| crystal | symmetry | case | functional | remark | surface energy γ [J/m²] |
|---|---|---|---|---|---|
| orthorhombic ordered Hg0.25Zn0.75Te | Pmn2_1 | (120) surface | r2SCAN+rVV10 | - | 0.33 |
| trigonal LaPdI | P-3m1 | (0001) surface | r2SCAN+rVV10 | - | 0.11 |
| tetragonal TiCo4Ge3 | P4/mmm | (001) surface | DFT (r2SCAN) | - | 1.39 |
| TbNi3Cu2 | P6/mmm | (11-22) surface, no spin | DFT (r2SCAN) | - | 2.02 |
| monoclinic Cu3Sn4 | C2/m | (20-1) surface | DFT (r2SCAN) | - | 0.56 |
| monoclinic Cs16PbHg7I8Br24 | Cm | (11-1) surface | DFT (r2SCAN) | perhaps lowered by a distortion | 0.10 |
| zinc rhodate spinel | - | (111) surface | DFT (r2SCAN) | may be polar | 1.82 |
| hexagonal Hf2Ni3Si | P6_3/mmc | (11-23) surface, NM calculation | DFT (r2SCAN) | - | 2.32 |
| triclinic Zr7SiO16 | P1 | (110) surface | DFT (r2SCAN) | - | 1.29 |
| hexagonal HfZr2 | P6/mmm | (11-22) surface | DFT (r2SCAN) | - | 1.91 |
| cubic RaZrO3 | Pm-3m | (100) surface | DFT (r2SCAN) | - | 1.13 |
| orthorhombic copper(I) dicyanamide (CuC2N3) | Cmcm | (110) surface | r2SCAN+rVV10 | - | 0.17 |
| Y6Sb5Te | C2/m | (10-1) surface | r2SCAN+rVV10 | - | 0.71 |
| Li2HgSiSe4 | I-42m | (101) surface | DFT (r2SCAN) | perhaps lowered by a distortion | 0.48 |
| orthorhombic Mn5FeCo6 | Cmmm | (001) surface | DFT (r2SCAN) | - | 2.26 |
| rhombohedral Y2AsS | R-3m | (10-17) surface | r2SCAN+rVV10 | - | 1.16 |
| monoclinic Zr2CuSi2 | C2/m | (101) surface | DFT (r2SCAN) | - | 2.03 |
| orthorhombic ordered W0.5Mo0.5 | Cmmm | (111) surface | DFT (PBEsol) | - | 3.35 |
| Zr5Sn3 | P63/mcm | (0001) surface | DFT-LDA | - | 1.77 |
| rhombohedral La2Zn12Al5 | R-3m | (11-23) surface | DFT (r2SCAN) | - | 1.01 |
| rhombohedral Y2PI2 | R-3m | (0001) surface | r2SCAN+rVV10 | - | 0.12 |
| tetragonal ordered GaSb0.25P0.75 | I-42m | (110) surface | r2SCAN+rVV10 | - | 0.90 |
| orthorhombic copper chromate (CuCrO4) | Cmcm | (011) surface | DFT (r2SCAN) | - | 0.44 |
| monoclinic LiYb2Cl5 | C2/c | (100) surface | r2SCAN+rVV10 | perhaps lowered by a distortion | 0.65 |
| eta-W6Fe6C | - | (111) surface | DFT (r2SCAN) | - | 3.19 |
| orthorhombic lead zirconium oxide (PbZrO3) | Amm2 | (031) surface | DFT (r2SCAN) | - | 1.09 |
| monoclinic Ta6Mo | C2/m | (401) surface | r2SCAN+rVV10 | - | 2.99 |
| orthorhombic MgCuZn | Imma | (013) surface | DFT (r2SCAN) | - | 1.37 |
| Dy3Ni2B2N3 | I4/mmm | (001) surface, no spin | DFT (r2SCAN) | - | 1.24 |
| tetragonal CaMnFeGe2 | P4/nmm | (103) surface | DFT (r2SCAN) | - | 1.04 |
| Ca7Sc16RhSe32 | P-1 | (101) surface | DFT (r2SCAN) | perhaps lowered by a distortion | 0.59 |
| tetragonal Hf2Ge | I4/mcm | (332) surface | DFT (r2SCAN) | - | 2.13 |